Computed values

According to r2SCAN+rVV10, O$_4$Rb$_2$U (space group I4/mmm) has a net spin moment of 0.0 μ_B/atom.
At the B3LYP level, AlAuS$_2$ (space group P6$_3$/mmc) shows a computed minimum direct band gap of 3.28 eV, a computed electronic band gap E$_g$ with SOC included of 3.01 eV, a density ρ of 5.87 g/cc and a formation energy ΔE$_{cp}$ relative to the most competing phases of 39 meV atom⁻¹.